NaP$_{3}$ in C2/m by PBEsol => calculated smallest direct gap 0.623 eV
ZnAl$_{2}$GeO$_{6}$ in P$\bar{6}$m2 by r2SCAN => density 4.603 g/cm³, mean distance to the nearest neighbour 1.846 Å, lattice constant a 3.125 Å, lattice constant c 12.28 Å, mean distance from the Al site to its 6 nearest neighbours 2.038 Å
Ba$_{4}$Cu in Fdd2 by MACE-MPA-0 (machine-learned potential) => shear modulus (Hill average) 5.76 GPa, Young's modulus (Hill average) 14.37 GPa, Poisson's ratio (Hill average) 0.248, longitudinal speed of sound in a polycrystal 2.147 km/s, transverse speed of sound in a polycrystal 1.244 km/s, elastic Debye temperature 108.3 K
MoRu$_{8}$ in I4/mmm by HSE06 (remark: doubtful: it includes the strain energy of another functional's geometry) => formation energy 0.1 eV/atom